First-principles data

Crystal, Space group, Theory, Result
trigonal In2SnSTe2, "P3m1, trigonal", HSE06, density of states within about 0.2 eV of the Fermi level 0.057 states/eV per atom
LiVPtZn, F-43m, N12, volume 13.2 Å³ per atom